At the HSE06 level, the (100) face of NiCu$_{3}$ (space group I4/mmm) (film 8.9 angstroms in thickness) shows a density of states within about 0.2 eV of the Fermi level of 0.240 states/eV per atom.
At the HSE06 level, B1 PuSb shows a calculated band gap of 0.00 eV.
According to PBEsol+D3, the (100) face of Al$_{3}$B$_{2}$As$_{5}$ (space group Imm2) (film 7.4 angstroms in thickness) has an ionization potential of 5.08 eV.
According to HSE06, IrGe (space group Pnma) has a density of states within about 0.2 eV of the Fermi level of 0.413 states/eV per atom.
According to HISS+SOC, a (110)-oriented film of Ba$_{2}$CaTeO$_{6}$ (approximately 12 Å thick) has an electron affinity of 2.45 eV.
In the lab, bulk Bi2Te2Se (R-3m) shows a band gap of 0.3 eV. At the PBEsol level, the (010) surface of Bi2Te2Se (space group P21/m) (8.7 Å film) (remark: doubtful: the cells may differ in a second way, such as a distortion that only some of them made, so their differences needn't come from the stated change) shows a calculated band gap of 0.59 eV.
According to r2SCAN, a neutral Se vacancy in MnNiSe2O8 (space group P-3m1) (36-atom cell, from the pure elements) (remark: not the ground state; doubtful) has a formation energy of 7.81 eV.
According to r2SCAN, Na3Sr2CaSb2Bi (space group Amm2) has a lattice constant a of 4.837 Å, a lattice constant b of 14.09 Å and a lattice constant c of 8.280 Å.
At the HSE06 level, Cd substituting for Al in CaAl2B2O7 (space group R32) (1 in 8) shows a calculated widest gap near the Fermi level of 4.100 eV, a calculated gap between filled and empty levels of 1.760 eV, a net spin moment of the cell of 1 μB and a largest spin moment on one atom of 0.766 μB.
At the r2SCAN level, Au (space group Fm-3m) (remark: doubtful) shows a density of states within about 0.4 eV of the Fermi level of 0.343 states/eV per atom.
According to r2SCAN+rVV10, the (001) surface of Ta2TiO6 (space group P42/mnm) (4.4 Å film) has a largest spin moment on one atom of 0.000 μB.
At the N12 level, neutral O in an interstitial position in ScPd$_{6}$Sb (space group P4/mmm) (calculated in a cell of 32 atoms) shows a density of states within about 0.4 eV of the Fermi level of 0.436 states/eV per atom.
According to PBEsol+U, As incorporated on the O sublattice (site 2 of 7) in triclinic Mg$_{2}$V$_{2}$O$_{7}$ (7.14% As-doped) has a calculated gap between filled and empty levels of 1.157 eV.
As measured, undoped WO3 (P21/c) has a band gap of 2.8 eV (approximate). At the HSE06 level, Co substituting for W in tetragonal WO3 (space group P4/ncc) (1 in 8) shows a calculated widest gap near the Fermi level of 1.448 eV, a calculated gap between filled and empty levels of 1.448 eV, a net spin moment of the cell of 3 μB and a largest spin moment on one atom of 0.899 μB.
According to PBEsol, Ti$_{2}$VC$_{2}$ (space group C2/m) has a formation energy of -0.73 eV per atom.
At the r2SCAN+D3(BJ) level, Mo$_{2}$SSe$_{2}$Te (space group Cm) shows a mean electron effective mass of 0.65 electron masses.
At the LDA level, Cd$_{4}$STe$_{3}$ (space group Pmn2$_{1}$) shows a bulk modulus of 49 GPa.
At the HSE06 level, a neutral Ag vacancy (site 2 of 2) in MgAg6Bi (space group P-6m2) (24-atom cell) shows a density of states within about 0.4 eV of the Fermi level of 0.292 states/eV per atom.
According to r2SCAN, a (10-10)-oriented film of Ag$_{2}$CrO$_{2}$ (≈10 Å thick, Ag → Cu substitution at the outermost Ag sites) has a density of states within about 0.2 eV of the Fermi level of 0.240 states/eV per atom, a spin polarisation near the Fermi level of 79.53 % and a largest spin moment on one atom of 2.513 μB.
At the BEEF-vdW level, the (11-20) face of BaGa$_{5}$ (space group P6/mmm) (film 9.1 angstroms in thickness) (remark: doubtful) shows a density of states within about 0.2 eV of the Fermi level of 0.486 states/eV per atom.
According to HSE06, the (110) surface of SnTe3 (space group P4/mmm) (9.4 Å film) has a calculated band gap of 0.00 eV.
According to vdW-DF2, a neutral O interstitial in Ba$_{3}$Ti$_{2}$MnO$_{9}$ (space group P-3m1) (45-atom supercell, referenced to the pure elements) (remark: doubtful: it includes the strain energy of another functional's geometry) has a formation energy of 2.94 eV.
At the r2SCAN level, the (010) face of Ca$_{3}$Al$_{2}$Ge$_{4}$ (space group C2/m) (film 4.1 angstroms in thickness) shows a calculated band gap of 0.00 eV.
At the PBEsol level, the (001) face of Y$_{3}$AlSe$_{2}$ (space group Immm) (film 19.0 angstroms in thickness) shows a surface energy of 1.13 J/m².
At the HSE06 level, the (11-20) face of Ba$_{2}$NH (space group P-3m1) (film 3.9 angstroms in thickness) shows an electron affinity of 0.84 eV.
At the PBEsol level, a (110)-oriented film of Sr$_{4}$Ca$_{3}$ (approximately 10 Å thick, {110} in cubic notation, with barium replacing the outermost calcium) shows a density of states within about 0.2 eV of the Fermi level of 1.397 states/eV per atom.
According to HSE06+D3(BJ), vanadium incorporated on the Ta sublattice (site 2 of 2) in 4Hb-TaSe$_{2}$ (space group P6$_{3}$/mmc) (6.25% V-doped) has a density of states within about 0.4 eV of the Fermi level of 0.320 states/eV per atom, a spin polarisation near the Fermi level of -7.48 % and a largest spin moment on one atom of 1.929 μB.
According to PET-OMat-S+D3(BJ) (machine-learned potential), a neutral Sc interstitial in ScGaO$_{3}$ (space group R3) (40-atom supercell, referenced to the pure elements) has a formation energy of -0.36 eV.
At the r2SCAN level, the (100) surface of InMnF3 (space group C2/m) (16.2 Å film) (remark: not the ground state) shows a surface energy of 0.24 J/m².
At the PET-OMat-S (machine-learned potential) level, Au$_{2}$Ag$_{12}$In$_{5}$ (space group C2/m) shows a formation energy of -0.02 eV per atom.
At the EAM (force field) level, FeNi$_{2}$ (space group P-62m) (remark: without LO-TO splitting) shows a highest zone-center phonon frequency of 461 cm⁻¹.
According to r2SCAN+SOC, Ag substituting for In in SrMg2PtIn (space group I4mm) (1 in 5) (remark: doubtful: it includes the strain energy of another functional's geometry) has a substitution energy of 0.33 eV.